Formula, Space group, System, Functional, Hole mass (harmonic mean over directions) [m_e], Energy relative to the unstrained cell [meV/atom], "Mean in-plane stress, positive in tension [GPa]"
orthorhombic ZnGeN2, Pna21, +3% biaxial strain in the (001) plane, LDA, 0.404, 24.55, 11.15